DFT results

ωB97X-D3(BJ) gives gaseous Cu(hfac)(vtms)⁺ (doublet, cation of: (hexafluoroacetylacetonato)(vinyltrimethylsilane)copper) a shortest centre–ligand Cu–O bond distance of 1.864 Å, a longest Cu–O distance from the central atom to a ligand of 1.882 Å, a shortest centre–ligand Cu–C bond distance of 2.181 Å, a longest Cu–C distance from the central atom to a ligand of 2.325 Å, an angle between two Cu–O bonds of 95 ° and a smallest O-Cu-vtms angle of 94 degrees.
r²SCAN-D4//ωB97X-D3(BJ) predicts that dissociative electron capture by BN to give N + B⁻ in the gas phase (parent molecule: boron mononitride) (remark: not checked against measurements) has a 0 K thermochemical limit for the reaction of 4.22 eV.
ωB97M-V/C-PCM//B3LYP-D4 gives aqueous-phase scission of the silicon–oxygen bond in Si(OH)3-OSiH3 (a molecular model for SiO2) by the H2F3⁻ ion (3 further explicit waters, etchant at 1 mol/L, associative path) (remark: this method missed its lab check) a Gibbs free energy of the third intermediate (adduct) relative to the separated reactants at 25 °C of 41.1 kJ mol⁻¹ and a ΔG(separated reactants → product complex) at 25 °C of 17.3 kJ mol⁻¹.
r²SCAN+rVV10 predicts that Sr-substituted polar orthorhombic ZrO2 with Sr on 3.12% of cation sites and 1.56% of the O sites vacant to compensate it ((111) film at -3% biaxial strain, one quasi-random Zr31SrO63 cell, single domain, axis 1 the long one and 3 along the polarization as counted from fluorite) has a clamped-ion e33 of 0.60 C/m², an e33^int of -3.60 C/m² and a clamped-ion elastic constant C33 of 440 GPa.
binary-encounter-Bethe (BEB) theory on Hartree-Fock orbitals with an ωB97M-V threshold gives gaseous SnO(OH) (name: hydroxooxotin) (remark: not checked against measurements) a total electron impact ionisation cross-section at 12 eV of 0.243 Å², a total electron impact ionisation cross-section at 15 eV of 0.896 Å², a total electron impact ionisation cross-section at 20 eV of 2.30 Å², a total electron impact ionisation cross-section at 30 eV of 4.34 Å², a total electron impact ionisation cross-section at 50 eV of 6.04 Å² and a total electron impact ionisation cross-section at 70 eV of 6.49 Å².
DFT (PBEsol) gives Ru self-diffusion along the coincidence interface of Ru(0001) with N-terminated wurtzite AlN(000-1) (matched at 4:3 surface cells, rotated by 30°, AlN strained by 0.5% and 0.5%) (remark: the same calculation in r2SCAN missed its lab check; an idealized interface) a diffusion activation energy along [2-1-10], including any defect formation of 3.17 eV, a diffusion activation energy along [01-10], including any defect formation of 3.17 eV and an activation energy difference relative to bulk diffusion, along the easiest direction of -2.40 eV.
DFT (PBEsol) gives Rh self-diffusion along the Σ11 (113)[1-10] symmetric tilt grain boundary in fcc Rh (remark: the same calculation in r2SCAN missed its lab check) an energy of formation of a Rh vacancy of 1.76 eV and an energy required to form a Rh self-interstitial of 4.51 eV.
RPBE-D3//r²SCAN+rVV10 gives AlMe3 adsorbed on amorphous SiO2 with 4.1 OH per nm² (coverage 0.69 per nm², intact) (remark: the same calculation in r2SCAN+rVV10 missed its lab check; one small patch, and a learned potential made the glass; counts from the monomer, though the vapour can be largely dimers; the surface is metastable, as it has a lower form; at best metastable, as a reacted form is lower in r2SCAN+rVV10) an adsorption energy E_ads (negative = exothermic) of -0.88 eV.
r²SCAN+rVV10 gives MoO2Cl2 on a free-standing WS2 monolayer (coverage 0.72 per nm², intact) a net charge of the adsorbed species by Bader partitioning of -0.02 e and an E_vac(after adsorption) − E_vac(before adsorption) of 0.15 eV.
transition-state theory on optB88-vdW//r²SCAN+rVV10 gives MoO2Cl2 adsorbed on a full inhibitor layer of (dimethylamino)trimethylsilane (bound by SiMe3(NMe2) + H* → SiC3H9* + C2H7N; 2.5 per nm²) on amorphous HfO2 surface bearing 6.7 OH groups per nm² (1.19 nm² cell) (remark: not checked against measurements; one patch of a glass that a learned potential made; with estimated vibrations) an Arrhenius E_a for molecular desorption at 400 °C of 1.04 eV, a log10 of the molecular desorption rate constant in s⁻¹ at 250 °C of 7.7, a log10 of the molecular desorption rate constant in s⁻¹ at 400 °C of 10.0 and a log10 of the molecular desorption rate constant in s⁻¹ at 550 °C of 11.4.
transition-state theory on rev-vdW-DF2//r²SCAN+rVV10 gives bis(ethylcyclopentadienyl)ruthenium adsorbed on a full inhibitor layer of bis(dimethylamino)dimethylsilane (bound by SiMe2(NMe2)2 → SiC4H12N* + C2H6N*; 1.1 per nm²), less one molecule per cell, on bare TiN(100) slab (1.78 nm² cell, gas at 10 Pa) (remark: not checked against measurements; with estimated vibrations) a log10 θ_mol,eq (fractional, non-reactive) at 250 °C of -6.1.
r²SCAN with semicore states gives an O atom (bonded to 2 In, 1 Ga and 1 Zn at 1.83 to 2.40 Å) in amorphous InGaZnO4 (cooled at 270 K/ps) (defect-free, quenched sample 6) (remark: such values missed their lab check; a learned potential made the glass) a C_Q(¹⁷O) of 2.47 MHz.
transition-state theory with Eckart tunneling on r²SCAN-D4//ωB97X-D3(BJ) predicts that the protolytic elimination of HCl from WCl5 + HCOOH to form W(HCOO)Cl4 in the gas phase (remark: the same calculation in ωB97M-V missed its lab check on rates; strong spin-orbit coupling is left out) has a log10(k_∞/cm³ molecule⁻¹ s⁻¹) at 100 °C of -14.7, a log10(k_∞/cm³ molecule⁻¹ s⁻¹) at 200 °C of -14.4, a log10(k_∞/cm³ molecule⁻¹ s⁻¹) at 300 °C of -14.2 and a log10(k_∞/cm³ molecule⁻¹ s⁻¹) at 400 °C of -14.1.
rev-vdW-DF2//r²SCAN+rVV10 gives the etch step *ZrF5 + HCl(g) → *ZrF5-Cl + H (on 1 O) (HCl splitting its H-Cl bond) on fluorinated monoclinic ZrO2(-111), with 18.0 F per nm² (1.33 nm² cell) (remark: not checked against measurements; a lower path may exist; a surface atom is also pulled from its site; other bonds change too; the product isn't quite the equation's; the surface is metastable, as it has a lower form) a backward barrier of 0.34 eV.
r²SCAN+rVV10 predicts that antipolar Pbca-ZrO2 with 6.25% of the host cations replaced by indium and 1.56% of the oxygen sites left vacant to compensate (stress-free, one quasi-random Zr30In2O63 cell) (remark: not checked against measurements) has an energy difference from the polar Pca2_1 phase, E − E(Pca2_1) of -10.7 meV per formula unit.
detailed balance with unit sticking on RPBE//rev-vdW-DF2 predicts that SiF2/t-WSi2(112) (Si-terminated) (remark: the same calculation in rev-vdW-DF2 missed its lab check on binding energies) has a log10(k_d/s⁻¹) for desorption at 200 °C of 3.2, a log10(k_d/s⁻¹) for desorption at 300 °C of 5.6 and a log10(k_d/s⁻¹) for desorption at 400 °C of 7.2.
r²SCAN + Boltzmann transport gives FeB-type HfSi (space group Pnma) (remark: this method missed its lab check) a ρ_a(295 K), phonon-limited of 18.3 μΩ·cm, an electron-phonon resistivity at 295 K along [010] of 16.9 μΩ·cm, a c-axis phonon-limited resistivity at 295 K of 18.3 μΩ·cm and an orientationally averaged phonon-limited resistivity at 295 K of 17.8 μΩ·cm.
hybrid DFT (HSE06) predicts that H_i in a-Ga-Zn-O (Ga:Zn = 5:1) (mean over 6 sites with 1 Ga around the site) (remark: a learned potential made the glass; probably too shallow; leaves out levels buried in the valence band) has an E_KS(H, occupied) − E_C at charge state -1 of -2.75 eV.
CCSD(T)//ωB97X-D3(BJ) gives the gas-phase dissociative electron attachment e⁻ + GaHEt2 → GaEt2 + H⁻ (remark: not checked against measurements) a 0 K thermochemical limit for the reaction of 2.71 eV.
ωB97M-V//PBE0-D3(BJ) predicts that the gas-phase reaction TeCl2 + NH3 → TeCl(NH2) + HCl (remark: not checked against measurements; the saddle lies below the separated products; the barrier from the reactants' complex may be much higher) has a one-step barrier height in enthalpy at 298 K with respect to the free reactants of 19.1 kJ mol⁻¹, a single-step activation free energy from separated reactants at 298 K and 1 bar of 64 kJ mol⁻¹, a single-step activation free energy from separated reactants at 500 K and 1 bar of 96 kJ mol⁻¹ and a single-step activation free energy from separated reactants at 700 K and 1 bar of 128 kJ mol⁻¹.
r²SCAN+rVV10 predicts that the reaction B-O + NH3 → B-NH2 + H-O of one molecule with one B-O bond in Si28B6P4O75 model of BPSG with three B and two P for every 14 Si (lowest found in a search over such bonds) (remark: this method missed its lab check on reaction energies; the glass is a bond-switching model) has an energy change on reaction, starting from the free gas and the gas-free glass (negative when favoured) of -0.76 eV.
transition-state theory on HSE06-D3(BJ)//r²SCAN+rVV10 predicts that the reaction HfCl4 → HfCl3* + Cl* (dissociative adsorption) on bare β-Ga2O3(010) (1.37 nm² cell) (remark: r2SCAN+rVV10 missed its lab check on barriers) has a log10 of the rate constant in s⁻¹ from the adsorbed state at 100 °C of 10.3, a log10 of the rate constant in s⁻¹ from the adsorbed state at 200 °C of 10.8, a log10 of the rate constant in s⁻¹ from the adsorbed state at 300 °C of 11.1 and a log10 of the rate constant in s⁻¹ from the adsorbed state at 400 °C of 11.3.
r²SCAN + Landauer transport gives C at the Σ17 [001] (530) STGB in Mo (bcc) (interstitial, 1.15 solute atoms per nm²) (remark: this method missed its lab check on pure metals' clean boundaries; may not be converged) an excess specific resistance relative to the clean boundary of -0.059 fΩ m², an area-normalized resistance of 0.802 fΩ m², a mean electron reflectance of 49.0 % and a Landauer conductance per unit cross-sectional area of 0.6107 ×10¹⁵ S/m².
DD-PBE0 on HSE06 geometries predicts that interstitial Ti in 4H-SiC (space group P63mc) (4H polytype, charge +3, spin 1/2, about Cs symmetry, nucleus: C with 4 Si at 1.90 to 2.04 Å and 1 Ti at 2.06 Å, 2.06 Å from the atom with the most spin, mean of 2 alike) has a ¹³C Fermi contact term a of -2.50 MHz, a dipolar ¹³C hyperfine coupling constant T (A∥ = a_iso + 2T) of 5.76 MHz and a Voronoi spin population of the atom of 0.062 electrons.
DFT (r2SCAN) predicts that a single N atom inserted into amorphous Ru50Ta50 (in one cell, at the most stable site, with nearby atoms Ta 2.09, Ta 2.12, Ta 2.13, Ta 2.15, Ru 2.16, Ru 2.40 Å away) (remark: a learned potential made the glass) has a N vibrational frequency (frozen host, lowest of three modes) of 370 cm⁻¹, a second-highest of the three vibrational frequencies of N in the frozen host of 500 cm⁻¹ and a highest of the three local vibrational mode (LVM) frequencies of N in the frozen host of 604 cm⁻¹.
ωB97M-V//ωB97X-D3(BJ) gives the gas-phase dissociation SiMe(NH2)3 → SiMe(NH2)2 + NH2 (remark: not checked against measurements) a 0 K bond dissociation energy of 4.84 eV.
RPBE//r²SCAN+rVV10 gives the reaction Mg* + Cl* + C2H6(g) → Mg(C2H5)* + HCl(g) at a top Mg atom (originally bonded to 5 Cl) on MgCl2(10-14) (1.56 nm² cell) (remark: not checked against measurements) an energy of reaction for ligand uptake of 2.91 eV.
optB88-vdW//rev-vdW-DF2 predicts that BBB* on mixed Ru/Si-terminated RuSi(110) (CsCl structure) (remark: the same calculation in rev-vdW-DF2 missed its lab check; the surface itself rearranges) has a ΔE_form (ref. BH3(g) and H2(g)) of -1.29 eV.
ωB97M-V/SMD//B3LYP-D4 with 12 explicit outer waters plus a DLPNO-CCSD(T) correction found without them predicts that the aqueous equilibrium [GaCl4]⁻ + Cl⁻ ⇌ [GaCl5]²⁻ (remark: the same calculation in ωB97M-V/SMD missed its lab check; the method's mean absolute error on like measurements is 2.3 log units; a species often fell apart among outer waters) has a base-10 logarithm of the binding constant K at 25 °C of -7.1.
r²SCAN+rVV10 gives the reaction Ga(OCH3)2* + F* + CH3OH(g) → Ga(OCH3)3* + HF(g) at a top Ga atom (originally bonded to 5 F) on GaF3(01-12) slab at its fivefold-coordinated site (2.01 nm² cell) (remark: not checked against measurements; a state may be metastable) an energy of reaction for ligand uptake of 0.56 eV.
r²SCAN-D4//ωB97X-D3(BJ) predicts that the gas-phase ligand exchange Ni(CH2CHCH2)Cp + AlH3 → NiH(CH2CHCH2) + AlH2Cp (remark: not checked against measurements) has an enthalpy change from reactants to products at 298 K of 128.6 kJ mol⁻¹.
PBE0-D3(BJ) predicts that the gas-phase reaction LaCl3 → LaCl2 + Cl (remark: not checked against measurements) has a BDE at 298 K of 512.7 kJ mol⁻¹ and a ΔS(298 K, 1 bar) for the reaction of 125 J/(mol K).